Calculated properties

Calculations on polar orthorhombic (Pca21) HfO2 with Gd on 3.12% of the cation sites, Sc on 3.12% of the cation sites and compensating vacancies on 1.56% of the O sites (stress-free, one quasi-random Hf30GdScO63 cell, uniform polarization reversal with the polar and spacer layers swapping roles) with r2SCAN+rVV10 yield a mean anion displacement relative to the cations of 0.552 Å and a path-averaged dynamical charge of the anion of -1.94 e.
Calculations on Pca2₁ Hf₀.₅Zr₀.₅O₂ with 9.38% Ti on the cation sites (stress-free, one quasi-random Zr15Hf14Ti3O64 cell, uniform polarization reversal through the tetragonal structure) with r2SCAN+rVV10 yield a mean anion displacement relative to the cations of 0.548 Å and a path-averaged dynamical charge of the anion of -1.95 e.